First-principles data

At the PBEsol on HSE06 geometries level, an aluminum atom occupying a titanium lattice site (AlTi) in rutile titanium(IV) oxide (charge 0, spin 1/2, about C1 symmetry, nucleus: O with 3 Ti at 1.90 to 2.02 Å, 2.77 Å from the atom with the most spin, mean of 2 alike) (remark: the sign means little, as η is near 1) shows a ¹⁷O quadrupole coupling constant of 0.87 MHz.

At the ωB97M-V//r2SCAN+rVV10 level, the reaction Hf* + 4 F* + 3 Hacac(g) → Hf vacancy + HfF(acac)3(g) + 3 HF(g) at a top Hf atom (originally bonded to 6 F) on HfF<sub>4</sub> in the amorphous phase (A = 1.39 nm² per surface cell) (remark: r2SCAN+rVV10 missed its lab check on which materials etch; one site of one small amorphous model) shows a net reaction energy per atom removed of 2.49 eV.

At the ωB97M-V//ωB97X-D3(BJ) level, gaseous PI2⁺ (cation of: phosphorus diiodide) shows a spin multiplicity of the ground state of 1.

At the r2SCAN+rVV10 level, SiMe4 adsorbed on bare RuAl(110) (adsorbed without dissociation, 1.00/nm²) shows a shortest H(adsorbate)-Ru(surface) bond length of 2.06 Å and a largest C-H bond length change upon adsorption of 0.029 Å.

At the PBEsol ΔSCF on r2SCAN+rVV10 geometries level, a Si atom (bonded to H and 3 C) of intact adsorbed SiHMe3 on bare Cu(111) (coverage 1.14 per nm²) (remark: not checked against measurements) shows a core-level Si 2p3/2 binding-energy shift (relative to Si bonded to H and 3 C in gaseous SiHMe3, after adding the adsorbate-free surface's work function) of -0.88 eV.

According to rev-vdW-DF2, CH<sub>3</sub>CH(CH<sub>3</sub>)CH(CH<sub>3</sub>)CH<sub>3</sub> on the (10-11) surface of ruthenium (remark: this method missed its lab check on binding energies) has an adsorption free energy in the harmonic approximation at 200 °C and 10 Pa of 0.38 eV, an adsorption free energy in the harmonic approximation at 300 °C and 10 Pa of 0.62 eV and an adsorption free energy in the harmonic approximation at 400 °C and 10 Pa of 0.86 eV.

According to ωB97X-D3(BJ), gaseous AlCp (name: (cyclopentadienyl)aluminium) has a Hirshfeld partial charge on aluminum of 0.13 e and a Hirshfeld fragment charge of Cp of -0.14 e.

According to transition-state theory on optB88-vdW//r2SCAN+rVV10, MoCl5 adsorbed on a full inhibitor layer of trimethoxy(phenyl)silane (bound by SiPh(OMe)3 + H* → SiC8H11O2* + CH4O; 2.1 per nm²) on amorphous SiO<sub>2</sub> surface with an OH density of 4.1 nm⁻² (cell footprint 1.45 nm², gas pressure set to 10 Pa) (remark: not checked against measurements; one patch of a glass that a learned potential made; the slab has a lower form; with estimated vibrations) has a lg θ<sub>eq</sub> for molecular adsorption at 400 °C, with no reactions considered of -7.1.

At the r2SCAN meta-GGA level, nitrogen hopping between interstitial positions in titanium monoaluminide (TiAl) in P4/mmm (remark: not checked against measurements; run without spin, though r2SCAN would give the crystal moments; reaching this path from the most stable site may cost more) shows a migration barrier for 3D diffusion without ZPE correction of 2.45 eV and a migration energy for three-dimensional diffusion including zero-point energy of 2.43 eV.

At the r2SCAN meta-GGA level, lithium metatantalate (LiTaO<sub>3</sub>) in R3c (LiNbO<sub>3</sub>-type crystal, 1D strain normal to (11-20), transverse cell dimensions held constant) shows a tensile Cauchy stress σ at a strain of 1.2% of 2.83 GPa, a tensile Cauchy stress σ at a strain of 3% of 6.64 GPa, a tensile Cauchy stress σ at a strain of 6% of 11.7 GPa, a tensile Cauchy stress σ at a strain of 7.5% of 12.8 GPa, a tensile Cauchy stress σ at a strain of 8.1% of 12.9 GPa and a tensile Cauchy stress σ at a strain of 9% of 12.7 GPa.

At the transition-state theory with Eckart tunneling on PBE0-D3(BJ)//ωB97X-D3(BJ) level, the gas-phase silylation Ir(EtCp)(cod) + SiH4 → Ir(SiH3)(cod) + EtCpH (EtCpH: 1-ethylcyclopentadiene, cod: 1,5-cyclooctadiene) (remark: not checked against measurements) shows a log10 k at 100 °C (high-pressure limit, k in cm³ molecule⁻¹ s⁻¹) of -33.5, a log10 k at 200 °C (high-pressure limit, k in cm³ molecule⁻¹ s⁻¹) of -27.6, a log10 k at 300 °C (high-pressure limit, k in cm³ molecule⁻¹ s⁻¹) of -24.1 and a log10 k at 400 °C (high-pressure limit, k in cm³ molecule⁻¹ s⁻¹) of -22.3.

According to r2SCAN-D4//ωB97X-D3(BJ), gaseous InH2Cl (name: chlorodihydridoindium) (remark: not checked against measurements) has a first vertical ionization energy of 10.31 eV, an AIE of 10.04 eV, an EA_v of 0.57 eV, an adiabatic electron affinity (EA_a) of 1.16 eV and a vertical detachment energy of the anion of 2.02 eV.

According to harmonic transition-state theory on optB88-vdW//rev-vdW-DF2, CH<sub>3</sub> loss from Si(CH<sub>3</sub>)<sub>3</sub>(OC(CH<sub>3</sub>)(CHC(CH<sub>3</sub>)(O)))* to give Si(CH<sub>3</sub>)<sub>2</sub>(OC(CH<sub>3</sub>)(CHC(CH<sub>3</sub>)(O)))* and CH<sub>3</sub>* on Ir(111) (remark: the same calculation in rev-vdW-DF2 missed its lab check on barriers) has a decadic logarithm of the forward rate coefficient in s⁻¹ at 200 °C of -2.1, a decadic logarithm of the forward rate coefficient in s⁻¹ at 300 °C of 0.2, a decadic logarithm of the forward rate coefficient in s⁻¹ at 400 °C of 1.9, a log10 of the backward rate constant in site⁻¹ s⁻¹ at 300 °C and unit coverages of -6.6 and a log10 of the reactive sticking coefficient at 300 °C of -1.4.

According to ωB97M-V without VV10//ωB97X-D3(BJ), gaseous WHCl4 (name: tetrachlorohydridotungsten) (remark: not checked against measurements) has an isotropic static electronic polarizability of 15.7 Å3.

At the transition-state theory on optB88-vdW//r2SCAN+rVV10 level, tricarbonyl(cycloheptatriene)molybdenum adsorbed on a full inhibitor layer of acetylacetone (enol) (bound by Hacac → C5H7O2* + ½ H2; 3.3 per nm²) on clean molybdenum (110) surface (slab cell with a surface area of 1.54 nm²) (remark: not checked against measurements; with estimated vibrations) shows an Arrhenius activation energy of molecular desorption at 250 °C of 0.70 eV, a log10 of the first-order rate constant for molecular desorption in s⁻¹ at 150 °C of 9.6, a log10 of the first-order rate constant for molecular desorption in s⁻¹ at 250 °C of 11.2 and a log10 of the first-order rate constant for molecular desorption in s⁻¹ at 350 °C of 12.3.

At the DD-PBE0 on HSE06 geometries level, the carbon-vacancy pair (CO–VO) in baddeleyite (zirconium oxide) (charge +1, spin 1/2, on the O site with 4 Zr at a mean 2.21 Å and the O site with 3 Zr at a mean 2.09 Å, about C1 symmetry, nucleus: O with 4 Zr at 2.16 to 2.27 Å, 2.62 Å from the atom with the most spin) (remark: this charge is never the stable one) shows an isotropic ¹⁷O hyperfine constant A<sub>iso</sub> of -21.6 MHz, a uniaxial hyperfine constant b of the oxygen-17 nucleus (A∥ = a + 2b) of -8.95 MHz and a net spin within the atom's Voronoi cell of 0.059 electrons.

At the r2SCAN with a full core hole level, an O atom (neighbours Ga at 1.86 Å (which has 5 O), Zn at 1.88 Å (4 O), In at 2.20 Å (5 O); 3.08 Å from the defect) at an O vacancy (charge 0; the missing O was bonded to 3 In; nearest metals In at 1.8 Å, In at 2.0 Å, In at 2.6 Å, Ga at 3.4 Å and Ga at 4.0 Å) in amorphous In-Ga-Zn-O (In:Ga:Zn = 1:2:1) (broadening of 1 eV, energy axis shifted so the ZnO peak matches experiment) (remark: not checked against measurements; a learned potential made the glass; includes a lasting rearrangement of the glass) shows a maximum cross-section σ<sub>max</sub> of the 1st of 5 O K-edge absorption peaks of 0.84 Mb, a X-ray absorption cross-section σ at the 2nd of 5 O K-edge peaks of 0.84 Mb, a peak absorption cross section σ<sub>peak</sub> at the oxygen K edge (3rd peak out of 5) of 0.74 Mb, a cross section at the 4th of 5 maxima in the O K-edge XANES of 0.61 Mb and a cross section at the 5th of 5 maxima in the O K-edge XANES of 0.57 Mb.

At the transition-state theory on ωB97M-V//r2SCAN+rVV10 level, the reaction C6H9* + H* → BuCCH at a full inhibitor layer of 1-hexyne (bound by BuCCH + OH* → C6H9* + H2O; 5.0 per nm²) on amorphous HfO<sub>2</sub> surface with an OH density of 6.7 nm⁻² (slab cell with a surface area of 1.19 nm²) (remark: r2SCAN+rVV10 missed its lab check on layers' densities and losses; one patch of a glass that a learned potential made; the loss may only thin the layer; the reference surface relaxed to a lower form) shows a log₁₀ of the net reaction rate per surface site (s⁻¹) at 150 °C, side reactions ignored of 3.6, a log₁₀ of the net reaction rate per surface site (s⁻¹) at 250 °C, side reactions ignored of 5.5, a log₁₀ of the net reaction rate per surface site (s⁻¹) at 350 °C, side reactions ignored of 6.8 and a log₁₀ of the net reaction rate per surface site (s⁻¹) at 450 °C, side reactions ignored of 7.7.

According to r2SCAN+rVV10, single Mo atom on free-standing monolayer 1H-WS<sub>2</sub> with a single W vacancy (remark: this method missed its lab check) has an E<sub>sheet</sub> + E<sub>free</sub> atom − E<sub>sheet</sub>+atom at the most stable site of 13.10 eV, an adsorption energy at the most stable site relative to bulk Mo, negative if more stable than the bulk of -7.11 eV and an energy at the most stable site relative to an adatom on the pristine sheet of -12.29 eV.

At the PBE0-D3(BJ)//ωB97X-D3(BJ) level, the gas-phase dissociative electron attachment e⁻ + Si(vinyl)F3 → Si(vinyl)F2⁻ + F (remark: not checked against measurements) shows a 0 K thermochemical threshold energy of 5.10 eV.

According to r2SCAN-D4//ωB97X-D3(BJ), Br⁺ fragment ion production via e⁻ + CHCl<sub>2</sub>Br → CHCl<sub>2</sub> + Br⁺ + 2e⁻ in the gas phase has a 0 K thermochemical threshold energy of 14.16 eV.

At the PBE0-D3(BJ)//ωB97X-D3(BJ) level, gaseous FeCl2(CO)2⁻ (quartet, anion of: dicarbonyldichloroiron) shows a doublet–quartet electronic energy gap (E<sub>D</sub> − E<sub>Q</sub>) of 0.44 eV.

At the RPBE + Boltzmann transport level, Heusler LuCu<sub>2</sub>In (remark: the same calculation in r2SCAN missed its lab check) shows an EMFP at 295 K (ρλ product / phonon-limited resistivity) of 9.16 nm and a current-weighted mean electron scattering length λ<sub>mfp</sub> at 295 K of 9.85 nm.

According to ωB97M-V//PBE0-D3(BJ), the gas-phase reaction Rh(C5Me5)(cod) + H2 → RhH(cod) + C5Me5H (cod: 1,5-cyclooctadiene) (remark: not checked against measurements) has a reaction enthalpy at 298 K of 218.3 kJ mol⁻¹, a Gibbs free energy of reaction at 298 K and 1 bar of 194 kJ mol⁻¹, a Gibbs free energy of reaction at 500 K and 1 bar of 177 kJ mol⁻¹ and a Gibbs free energy of reaction at 700 K and 1 bar of 161 kJ mol⁻¹.

At the scalar-relativistic MP2 level, the isolated neutral Cu–W diatomic system (lowest-energy electronic solution found, vs. two non-interacting atoms) (remark: not checked against measurements; lacks spin-orbit coupling, which matters here) shows an interatomic potential at 2 Å of -0.453 eV and an interatomic potential at 2.2 Å of -1.387 eV.

According to rev-vdW-DF2, NiCp(NO) adsorbed on Ni/Si-terminated NiSi(010) (axes b < a < c) (remark: this method missed its lab check on binding energies) has an adsorption free energy in the harmonic approximation at 200 °C and 10 Pa of -1.51 eV, an adsorption free energy in the harmonic approximation at 300 °C and 10 Pa of -1.24 eV and an adsorption free energy in the harmonic approximation at 400 °C and 10 Pa of -0.97 eV.

At the transition-state theory on r2SCAN+rVV10 level, the reaction B2H6 → B2H5* + H* on Ge(100)-p(2×2) (bare surface, buckled dimers) (cell footprint 1.28 nm², gas pressure set to 10 Pa) (remark: this method missed its lab check on sticking probabilities; a lower path may exist; other bonds change too; the product can fall back, so it assumes a further step that takes 1 s) shows a log₁₀ of the net reaction rate per surface site (s⁻¹) at 150 °C, side reactions ignored of -0.2, a log₁₀ of the net reaction rate per surface site (s⁻¹) at 250 °C, side reactions ignored of 0.1, a log₁₀ of the net reaction rate per surface site (s⁻¹) at 350 °C, side reactions ignored of -1.0 and a log₁₀ of the net reaction rate per surface site (s⁻¹) at 450 °C, side reactions ignored of -2.4.

According to transition-state theory with Eckart tunneling on PBE0-D3(BJ)//ωB97X-D3(BJ), the gas-phase reaction SiCl(CH3)3 + Si(NH2)3 → Si(CH3)3 + SiCl(NH2)3 (second reactant: a molecular model of a K centre, which is a threefold Si with an unpaired electron; surface modeled: silicon nitride) (remark: not checked against measurements) has a log10 k at 100 °C (high-pressure limit, k in cm³ molecule⁻¹ s⁻¹) of -21.9, a log10 k at 200 °C (high-pressure limit, k in cm³ molecule⁻¹ s⁻¹) of -20.5, a log10 k at 300 °C (high-pressure limit, k in cm³ molecule⁻¹ s⁻¹) of -19.6 and a log10 k at 400 °C (high-pressure limit, k in cm³ molecule⁻¹ s⁻¹) of -18.9.

According to r2SCAN meta-GGA, Hf<sub>0.5</sub>Zr<sub>0.5</sub>O<sub>2</sub> in the tetragonal P42/nmc structure with Ba replacing 6.25% of the cations, charge-balanced by vacancies on 3.12% of the O sites (in-plane cell vectors of the polar phase's (001) plane scaled by +2% biaxial strain, own orientation of lowest energy, one special quasi-random Hf<sub>15</sub>Zr<sub>15</sub>Ba<sub>2</sub>O<sub>62</sub> cell) (remark: the same calculation in r2SCAN+rVV10 missed its lab check; the tetragonal cell is distorted, and is tetragonal only on average) has an average clamped static dielectric constant of 31.2, a clamped out-of-plane static dielectric constant with the c axis lying in the film plane of 36.9, a lowest principal clamped static permittivity ε^S of 23.5, an intermediate principal static κ at fixed strain of 31.9 and a largest eigenvalue of the static dielectric tensor at fixed strain of 38.2.

At the HSE06 ΔSCF level, a Si atom (bonded to 3 O at 1.61 to 1.63 Å and 1 N at 1.72 Å; 0.9 Å into the amorphous SiO2 from the interface) in a stack of nitrided SiO<sub>2</sub> layer on (001)-oriented Si (remark: atoms' shifts narrowly missed their lab check; one small model of the interface; the frozen core made Si's shifts 12% too large in test molecules; includes this model's interface dipole) shows a silicon 2p binding energy minus its average over the interior of the Si layer of 3.49 eV.

At the r2SCAN+rVV10 level, monoclinic (P21/c) Hf0.5Zr0.5O2 with Mg on 3.12% of the cation sites and compensating vacancies on 1.56% of the O sites (clamped to the polar phase's (001) plane at -1% biaxial strain, in its own lowest orientation, one quasi-random Zr16Hf15MgO63 cell) shows an average effective coordination number of O of 3.4 and an average length of bonds to O of 2.121 Å.

At the r2SCAN meta-GGA level, a Ga atom (bonded to 5 O; to 4 O without the defect; 2.52 Å from the defect) at an O vacancy (charge +2; the missing O was bonded to 2 Ga and 1 Zn; nearest metals Zn at 2.3 Å, Ga at 2.5 Å, Ga at 2.7 Å, In at 3.3 Å and Ga at 3.8 Å) in reduced-density amorphous InGaZnO<sub>4</sub> (ρ = 5.24 g cm⁻³) (remark: such values missed their lab check; a learned potential made the glass; includes a lasting rearrangement of the glass) shows a nuclear quadrupole coupling constant C_Q of ⁷¹Ga of 19.4 MHz and an asymmetry η<sub>Q</sub> of the quadrupole coupling tensor of 0.12.